First-principles data

Formula  Case  Theory  Remark  Binding energy (positive if bound) relative to a free OH radical, charge -1 before and after [eV]  Binding energy (positive if bound) relative to a free OH radical (Fermi level at mid-gap of In0.5Ga0.5As) [eV]  Binding energy (positive if bound) relative to a free OH radical (Fermi level at the CBM of In0.5Ga0.5As) [eV]
As dangling bond (backed by one As, one Ga and one In) with added OH near the interface of Al2O3 on As-terminated In0.5Ga0.5As(001)  0.9 Å into the In0.5Ga0.5As from interface 1, the upper As-terminated (001) face of In0.5Ga0.5As against Al2O3  HSE  one site in one model; the site was built around H, so may be tight; a lower structure may be missing; the passivant doesn't stay bonded at the defect; the defect moves or rebonds away from this site; not checked against measurements  3.73  3.73  3.76